DFT results

With HSE06 on r²SCAN geometries, we obtain for a single Rh impurity atom in glassy SiO$_{2}$ with 1 OH group to 6 Si (Fermi level at mid-gap) (remark: not checked against measurements; the glass is a bond-switching model) a preferred charge state of 1 e.
Calculations on interstitial O at the full screw dislocation core in GaAs (F$\bar{4}$3m, cubic) (Burgers vector 1/2⟨110⟩, line along ⟨110⟩, core structure: glide set, reconstructed with a double period, one defect per 16.0 Å of line) with HSE06 on r²SCAN geometries (remark: not checked against measurements) yield a lowest-formation-energy charge state in the dislocation core, E$_{F}$ at midgap of 0.00 e, a lowest-formation-energy charge state in the bulk crystal, E$_{F}$ at midgap of 0.00 e and a bulk defect level (0/-2) above E$_{v}$ of 1.26 eV.
With HSE06 on r²SCAN geometries, we obtain for substitutional S on the C site at the 30° Shockley partial dislocation in C (Fd$\bar{3}$m, cubic) (Burgers vector 1/6⟨112⟩, line along ⟨110⟩, glide plane (111), core structure: glide set, with its core atoms paired along the line, one defect per 10.1 Å of line) (remark: not checked against measurements) a lowest-formation-energy charge state in the dislocation core, E$_{F}$ at midgap of 0.00 e, a lowest-formation-energy charge state in the bulk crystal, E$_{F}$ at midgap of 1 e, a Fermi level above the bulk VBM at which the defect at the core changes between charge states +2 and +1 of 0.70 eV, a Fermi level above the bulk VBM at which the defect at the core changes between charge states +1 and 0 of 1.82 eV, a Fermi level above the bulk VBM at which the defect at the core changes between charge states 0 and -1 of 4.60 eV and a bulk defect level (+2/+1) above E$_{v}$ of 2.45 eV.
With PBEsol on r²SCAN geometries, we obtain for an interstitial titanium impurity in amorphous hydrogenated silicon-rich nitride (SiN:H, 13% H) (Fermi level at mid-gap) (remark: not checked against measurements; the glass is a bond-switching model; no lower charge was tried) a preferred charge state of 0.00 e.
With DD-PBE0 on r²SCAN geometries, we obtain for an extra Ir atom in amorphous HfAl2O5 (Fermi level at mid-gap) (remark: not checked against measurements; a learned potential made the glass) a preferred charge state of 1 e.
Calculations on an extra Ag atom in porous OSG (SiCOH) with CH3:Si = 2:3 (Fermi level at mid-gap) with HSE06 on r²SCAN geometries (remark: not checked against measurements; the glass is a bond-switching model) yield a preferred charge state of 1 e.
Calculations on Te_P substitutional defect at a 90° Shockley partial with P core in InP (F$\bar{4}$3m, cubic) (Burgers vector 1/6⟨112⟩, line along ⟨110⟩, glide plane (111), core structure: glide set, with the double-period reconstruction, one defect per 16.7 Å of line) with HSE06 on r²SCAN geometries (remark: not checked against measurements) yield a lowest-formation-energy charge state in the dislocation core, E$_{F}$ at midgap of 1 e and a lowest-formation-energy charge state in the bulk crystal, E$_{F}$ at midgap of 1 e.
With HSE06 on r²SCAN geometries, we obtain for Li interstitial at the Lomer dislocation in Ge (Fd$\bar{3}$m, cubic) (Burgers vector 1/2⟨110⟩, line along ⟨110⟩, glide plane (001), core structure: 5/7 ring, one defect per 16.1 Å of line) (remark: not checked against measurements; an electronic state is unsure; the crystal between the cell's cores is strongly sheared) a lowest-formation-energy charge state in the dislocation core, E$_{F}$ − E$_{V}$ = 12% of E$_{g}$ of 1 e and a ground-state charge of the defect in bulk material away from the dislocation, Fermi level 12% of the gap above the valence band edge of 1 e.